First-principles data

r2SCAN+rVV10 predicts that the band of the symmetric Si-H stretch of SiH2 bonded to Cl and Ge (one mode per cell) at the reacting site after the step SiH2Cl2(g) → SiH2Cl* + Cl* (at two bonded surface atoms (bare Ge and bare Ge)) on H-terminated Si(110) (apart from the reaction site) (1.3 nm² cell) (remark: the product may have lower forms) has a d_avg of the bonds involved in the stretching mode of 1.481 angstrom and a Cartesian IFC between the bonded atoms in the bond direction of 17.1 eV/Å².
rev-vdW-DF2 predicts that the band of the Hf-O stretch of OH bonded to Hf (mixed with the Hf-O stretch of O bonded to two Hf; skeletal bend at Hf bonded to five O; one mode per cell) at the reacting site after the step Hf-O-H* + HfCl4 → Hf-O-HfCl3* + HCl (earlier: HfCl4 binds at O-H and loses Cl as HCl, then H2O replaces the grafted group's Cl with OH, releasing HCl (three times)) on SiO₂(101) (α-cristobalite, 4.9 single silanols/nm²) (1.6 nm² cell) (remark: the product may have lower forms) has a d_avg of the bonds involved in the stretching mode of 1.971 angstrom.
r2SCAN+rVV10 gives the band of the N-H stretch of weakly hydrogen-bonded NH bonded to two Si (mixed with the antisymmetric N-H stretch of NH2 bonded to Hf and Si; one mode per cell) at the reacting site after the step N-H* + Hf(NEtMe)4 → N-Hf(NEtMe)3* + HNEtMe on β-Si₃N₄(0001) surface terminated with 6.0 NH₂ and 6.0 NH per nm² (1.5 nm² cell) (remark: the product may have lower forms) a d_avg of the bonds involved in the stretching mode of 1.012 angstrom, a Cartesian IFC between the bonded atoms in the bond direction of 41.1 eV/Å², a proportion of the band due to the named motion of 68 % and a hydrogen-bonded H···N separation of 2.22 angstrom.
r2SCAN+rVV10 gives the band of the N-H stretch of hydrogen-bonded NH bonded to three Al (one mode per cell) at the reacting site after the step N-H* + SiMe3(NMe2) → N-SiMe3* + HNMe2 on AlN(101̄0) surface with each top-layer Al capped by one NH₂ and each top-layer N by one H (0.9 nm² cell) (remark: the product may have lower forms) a d_avg of the bonds involved in the stretching mode of 1.033 angstrom, a Cartesian IFC between the bonded atoms in the bond direction of 34.6 eV/Å² and a hydrogen-bonded H···N separation of 2.13 angstrom.
rev-vdW-DF2 gives the band of the Si-H stretch of SiH2 bonded to two Ge (4 modes per cell) at the reacting site before the step H* + H* → H2(g) (with both atoms from the first of two neighbouring top atoms that aren't dimerised (SiH-H and SiH-H); each site atom also has an outer H) on H-covered Ge(001)-2×1, with its top layer of Si (2.6 nm² cell) a d_avg of the bonds involved in the stretching mode of 1.502 angstrom.